alpha-Al2O3 (R-3c), hafnium–vacancy defect pair (Hf_Al–V_Al), charge -1, spin 1/2, about C1 symmetry, nucleus: O with 3 Al at 1.87 to 1.99 Å, with the most spin by HSE06 => a_iso(¹⁷O) -53.5 MHz, ¹⁷O anisotropic HFCC A_aniso (A∥ = A_iso + 2A_aniso) -124 MHz, ¹⁷O CQ -13.1 MHz, asymmetry of the EFG tensor 0.21, Voronoi atomic spin population ρ 0.803 electrons, atomic s spin population ρs (PAW sphere) 0.013 electrons
HfZrO4 (Pc), Si on Hf's site next to a vacancy of O, polar orthorhombic phase, Hf and Zr in alternate (001) planes, charge -1, spin 1/2, on the O site with 2 Hf and 1 Zr at a mean 2.11 Å, about C1 symmetry, nucleus: O with 2 Zr at 2.05 to 2.13 Å and 1 Hf at 2.09 Å, 3.04 Å from the atom with the most spin by PBEsol on HSE06 geometries => a_iso(¹⁷O) -7.71 MHz, ¹⁷O anisotropic HFCC A_aniso (A∥ = A_iso + 2A_aniso) -0.98 MHz, ¹⁷O CQ 1.34 MHz, Voronoi atomic spin population ρ 0.018 electrons
monoclinic HfO2, lutetium-on-hafnium substitution (Lu_Hf), charge +1, spin 1, about C1 symmetry, nucleus: O with 3 Hf at 2.05 to 2.17 Å, 3.86 Å from the atom with the most spin by HSE06 (remark: a lower, rearranged state exists) => a_iso(¹⁷O) -9.36 MHz, ¹⁷O anisotropic HFCC A_aniso (A∥ = A_iso + 2A_aniso) -10.8 MHz, ¹⁷O CQ -2.16 MHz, asymmetry of the EFG tensor 0.50, Voronoi atomic spin population ρ 0.127 electrons, atomic s spin population ρs (PAW sphere) 0.003 electrons
monoclinic O2Zr (P21/c), scandium–hydrogen defect pair (Sc_Zr–H_i), charge +1, spin 1/2, about C1 symmetry, nucleus: O with 3 Zr at 2.06 to 2.17 Å, 2.8 Å from the atom with the most spin by PBEsol on HSE06 geometries (remark: a lower, rearranged state exists) => a_iso(¹⁷O) -3.22 MHz, ¹⁷O anisotropic HFCC A_aniso (A∥ = A_iso + 2A_aniso) -7.86 MHz, ¹⁷O CQ 0.77 MHz, Voronoi atomic spin population ρ 0.050 electrons